Task: estimate the r²SCAN result for WCS (C2/m, monoclinic) (external pressure of 10 GPa).
Answer: mean atomic volume 11.4 Å3/atom